DFT results

clean (110)-oriented InP surface, surface P atom (bonded to 3 In, and to Si of the adsorbate; 0.4 Å below the adsorbate-free surface's top heavy atom) beside reacted SiHCl3 (split into Cl2HSi (on P) and Cl (on In)), at a coverage of 0.68/nm² | r2SCAN+rVV10 (remark: other products may be lower) | shortest bond length P-In 2.57 Å | longest bond length P-In 2.67 Å | bond length P-Si (to the adsorbate) 2.20 Å